Task: estimate the PBEsol (partly with r2SCAN force constants) + T-matrix and Boltzmann transport result for the point defect Sr_In in ZnInGaO4 (indium gallium zinc oxide) (R3m, no. 160) (modeled as ordered, q = -1 defects at 1E20/cm³, 300 K, single-mode relaxation-time approximation, no phonon scattering by electrons or holes) (remark: the same calculation in r2SCAN missed its lab check on dopants that give free carriers; the defect's scattering is probably a little low; the real, disordered material conducts heat much less well).
Answer: vibrational frequency below which modes carry 50% of the phonon heat flux 1.6 THz and mean free path below which phonons carry 50% of the heat 170 nm

Q: What does r2SCAN+rVV10 give for the reaction Nb-O + NH3 → Nb-NH2 + H-O of one molecule with one Nb-O bond in a-Nb2O5 (one representative bond, d(Nb–O) = 2.01 Å, forming ∠Nb–O–Nb = 105° and 124°, attacked Nb bound to 5 O, leaving O to 3 Nb) (remark: this method missed its lab check on reaction energies; a learned potential made the glass; other bonds change too; the search is unsure in glasses with a metal)?
A: The net reaction energy E_rxn (reference: molecule in vacuum and empty glass matrix, negative values favorable) is 0.35 eV.

Task: estimate the PBEsol ΔSCF on r2SCAN+rVV10 geometries result for a surface O atom (bonded to 2 La, and to Ti of the adsorbate; 0.1 Å below the adsorbate-free surface's top heavy atom) beside the adsorbed product of the step O-Ti(NMe2)3* + H2O → O-Ti(NMe2)2(OH)* + HNMe2 (earlier: Ti(NMe2)4 binds at O-H and loses NMe2 as HNMe2) on hexagonal La2O3(0001) hydroxylated to 10.0 OH groups/nm² (adsorbed at an areal density of 0.83/nm²) (remark: its lab check passed, but had no case like this; one of several forms of this termination; the surface is metastable, as it has a lower form; the product may have lower forms; a little less sure, as it converged slowly).
Answer: O 1s BE (vs. E_vac of the adsorbate-free surface, one-point calibration to experiment) 533.23 eV

Task: estimate the HSE06 ΔSCF on r2SCAN geometries result for the point defect Ir_i in beta-silicon nitride (charge +3, atom: N with 3 Si at 1.78 to 1.82 Å and 1 Ir at 2.27 Å, 2.3 Å from the defect) (remark: such values missed their lab check).
Answer: N 1s core-level shift relative to the same site in the perfect crystal 2.59 eV and N 1s core-level binding energy shift relative to the average over N sites in the perfect crystal 2.69 eV

Q: What does HSE06 at r2SCAN's lattice give for the Mg_Hf–N_O complex in ordered Hf0.5Zr0.5O2 (Pc, no. 7) (polar orthorhombic phase, Hf and Zr in alternate (001) planes, charge +2, at a 3-fold site of O, C1 symmetry, local vibrational mode: the highest of 2) (remark: its lab check passed, but had no case like this)?
A: The harmonic frequency is 1214 cm-1.

Q: What does HSE06 hybrid DFT give for interstitial O near the interface of ZrO2/SiO2 on Si(001) (1.5 Å into the amorphous SiO2 from interface 3, the second interface of SiO2 with ZrO2, bonded to 1 O + 1 Si at charge 0, bonded to 2 Si at charge -2) (remark: one site in one model; one charge is only metastable; not converged with the cell's size; this method missed its lab check; includes rebonding)?
A: The mass-weighted atomic displacement on charge capture or emission, ΔQ (-1/-2) is 14.5 amu^½ Å.

Q: What does DD-r2SCAN give for the C_O–Cu_i complex in quartz (silica) (P3_221, no. 154) (M_tot = 1 μ_B at q = -2, M_tot = 0 μ_B at q = -3, metastable state at q = -3) (remark: one charge is never the lowest (negative U); an unsure charge correction; such barriers missed their lab check, and real ones can be far lower)?
A: The Eb,n (classical, CC diagram, q = -2 before capture) is 0.04 eV and the non-radiative electron-capture barrier by Marcus theory, starting from charge state -2 is 0.02 eV.

Q: What does DFT (PBEsol) give for antipolar orthorhombic (Pbca) HfO2 with Y on 6.25% of the cation sites and compensating vacancies on 1.56% of the O sites (clamped to the polar phase's (111) plane at +2% biaxial strain, in its own lowest orientation, one quasi-random Hf30Y2O63 cell) (remark: not checked against measurements)?
A: The energy difference from the polar Pca2_1 film, E − E_film(Pca2_1) is -7.2 meV per formula unit.

Task: estimate the r2SCAN meta-GGA result for H interstitial in amorphous In-Si-O (In:Si = 5:1) (155-atom cell, configuration 4) (remark: a learned potential made the glass; the activation energy is too high, to judge by measurements on In-Ga-Zn oxides).
Answer: migration energy for long-range transport measured from the global-minimum site, charge state +1 1.41 eV

Task: estimate the r2SCAN meta-GGA result for an O atom (bonded to 2 In and 1 Zn; 3.29 Å from the defect) at an O vacancy holding two H (charge 0; as two H on metals; the missing O was bonded to 2 In and 1 Zn; nearest metals Zn at 2.0 Å, In at 2.1 Å, Zn at 2.9 Å, In at 3.1 Å and Zn at 3.4 Å) in amorphous In-Ga-Zn oxide (In:Ga:Zn = 2:1:2) (remark: not checked against measurements; a learned potential made the glass; includes a lasting rearrangement of the glass; with the core hole its sign may differ).
Answer: initial-state ΔBE(O 1s) vs. the O mean in the defect-free film -0.30 eV and initial-state oxygen 1s core-electron binding energy minus that of the same atom without the defect 0.43 eV

Task: estimate the LAK with a full core hole on r2SCAN geometries result for an O atom (neighbours Ga at 1.95 Å (which has 5 O), In at 2.13 Å (6 O), In at 2.16 Å (6 O), In at 2.22 Å (6 O)) in amorphous ternary oxide containing indium and gallium in a mole ratio of 2 to 1 (quenched, defect-free, sample ID 7, 1 eV broadening applied, energy calibrant: measured ZnO peak) (remark: not checked against measurements; a learned potential made the glass).
Answer: absolute height of the 1st of 3 peaks in the oxygen K-edge absorption spectrum 0.94 Mb, σ_abs at O K-edge peak 2 of 3 0.71 Mb and absolute height of the 3rd of 3 oxygen K-edge absorption peaks 0.78 Mb

Q: What does r2SCAN+rVV10 give for monoclinic (P21/c) HfO2 with La on 3.12% of the cation sites and H on 1.56% of the anion sites (stress-free, one quasi-random Hf31LaO63H cell) (remark: not checked against measurements)?
A: The E − E_Pca2_1 is -29.8 meV per formula unit.

Q: What does r2SCAN+rVV10 give for a W atom (in C10H24N3W; bonded to 3 N, and to 2 O of the surface) of the adsorbed product of the step O-H* + W(NtBu)2(NMe2)2 → O-W(NtBu)2(NMe2)* + HNMe2 on hydroxyl-covered monoclinic HfO2(-111) with OH densities of 2.3 nm⁻² (terminal) and 2.3 nm⁻² (bridging) (adsorbed at an areal density of 0.76/nm²) (remark: the product may have lower forms)?
A: The minimum bond distance r_min(W–N) is 1.75 angstrom, the maximum W–N bond length is 2.08 angstrom, the shortest W–O bond length to the surface is 1.86 angstrom, the W-O bond length to surface (max) is 2.18 angstrom and the height above the topmost non-hydrogen atom of the adsorbate-free surface is 0.8 angstrom.

Task: estimate the DD-RSH-CAM result for the point defect W_i in alpha-molybdenum trioxide (Pnma, no. 62) (remark: a lower state may be missing; a charge may not be stable; this method missed its lab check on levels).
Answer: ZPL position for electron capture by a center of charge +5 2.43 eV, E_rel (e⁻ capture at q = +5) 0.97 eV, luminescence peak if a centre of charge +5 captures an electron radiatively 1.46 eV and full width at half maximum of the emission band at 300 K for electron capture at charge +5 0.59 eV

Q: What does HSE06 hybrid DFT give for the Y_Al–N_i complex in 2H-aluminum nitride (charge 0, spin 1/2, about Cs symmetry, nucleus: Al with 5 N at 1.88 to 1.91 Å, 1.9 Å from the atom with the most spin) (remark: the isotropic part lacks core polarization)?
A: The isotropic ²⁷Al HFCC is -11.8 MHz and the ²⁷Al anisotropic hyperfine constant b (A∥ = a + 2b) is 0.99 MHz.

Q: What does DFT-LDA give for polar orthorhombic (Pca21) ZrO2 with S on 6.25% of the anion sites (stress-free, Zr32O60S4 cell, uniform polarization reversal with the polar and spacer layers swapping roles) (remark: the same calculation in r2SCAN+rVV10 missed its lab check; real films switch at far lower fields)?
A: The ideal coercive field from the steepest point of the switching energy profile, forward is 15.1 MV/cm and the theoretical intrinsic coercivity from the steepest slope of the polarization-reversal path, backward is 9.5 MV/cm.

Task: estimate the binary-encounter-Bethe (BEB) theory on G0W0 levels//ωB97X-D3(BJ) result for gaseous GeH2(OMe2) (name: (dimethyl ether)dihydridogermanium) (remark: this method missed its lab check).
Answer: maximum total electron-impact ionization cross section 12.9 Å²

Task: estimate the HSE06//r2SCAN+rVV10 result for initially clean rutile SnO2(110) with 1.6 adsorbed HF molecules per nm² (A = 1.29 nm² per surface cell) (remark: sensitive to the slab's thickness).
Answer: highest occupied state of the slab's upper half relative to the vacuum level -8.83 eV and lowest empty level of the top half of the slab, measured from vacuum -6.22 eV

Q: What does r2SCAN+rVV10 give for the point defect Al_i in rock-salt lead sulfide?
A: The net atomic charge of Al from Bader analysis, defect charge state +3 is 2.34 e.

Q: What does PBE0-D3(BJ)/SMD//B3LYP-D4 give for the Si-O bond-breaking step in wet etching of Al silicate by aqueous HF2⁻ (cluster model SiF3-OAl(OH)2(H2O)) (3 additional explicit water molecules, 1 M etchant, associative mechanism) (remark: this method missed its lab check; includes the metal's uptake of water; the metal may hold too few waters; forms with a further bridge, which can be much lower, were left out)?
A: The ΔG‡ of TS4 (Si–O bond scission) measured from the separated reactants at 25 °C is -6.4 kJ mol⁻¹ and the product-complex free energy at 25 °C, referenced to the free reactants is -25.6 kJ mol⁻¹.

Task: estimate the HSE06 ΔSCF on r2SCAN geometries result for an O atom (of a hydroxyl; neighbours Zn at 2.05 Å (which has 4 O), Zn at 2.13 Å (4 O), In at 2.29 Å (6 O); H at 0.967 Å; 0.97 Å from the defect) at interstitial H (charge -1; as a hydroxyl; nearest metals Zn at 2.5 Å, Zn at 2.6 Å, In at 2.8 Å, Ga at 3.0 Å and In at 3.2 Å) in amorphous In-Ga-Zn-O (In:Ga:Zn = 2:1:3) (remark: a learned potential made the glass; it may ionize in a larger cell; metals trap two of the electrons, and in HSE06 such forms are almost never as stable as charge +1; includes a lasting rearrangement of the glass; without the cell's charged background, about 0.2 eV higher per unit of positive charge).
Answer: O 1s XPS binding energy shift vs. the mean over O atoms in the defect-free film 1.68 eV

Task: estimate the r2SCAN with semicore states result for an O atom (bonded to 1 In, 1 Ga and 2 Zn at 1.89 to 2.27 Å) in amorphous In-Ga-Zn-O (In:Ga:Zn = 5:1:6) (non-defective cell, melt-quench realization 6) (remark: such values missed their lab check; a learned potential made the glass).
Answer: ¹⁷O quadrupolar coupling constant C_Q -2.71 MHz

Q: What does r2SCAN meta-GGA give for the point defect Te_Sb in ordered AlSb0.125As0.875 (F-43m, no. 216) (ordered alloy)?
A: The net atomic charge of Te from Bader analysis, defect charge state +1 is -1.51 e.

Q: What does r2SCAN meta-GGA give for the Si_Ga–F_i complex in hexagonal gallium nitride (charge 0, Cs symmetry, local vibrational mode: the 4th highest of 10 found about its light atoms, mostly of atoms other than the defect's Si and F) (remark: further local modes may be missing; may lie within the host's longitudinal optical band)?
A: The ²⁸Si→³⁰Si isotope shift of the harmonic frequency for the defect's Si atom is -1.1 cm-1.